According to r2SCAN, ordered In0.6Al0.4As0.4Sb0.6 [R3m, #160] ((0001) plane strained biaxially by -3%) has an out-of-plane strain ε_⊥ for the (0001) orientation of 1.709 %. According to HSE06, Be4Zn2Se5Te [P3m1] (+0.5% biaxial strain in the (0001) plane) has an out-of-plane strain ε_⊥ for the (0001) orientation of -0.201 %.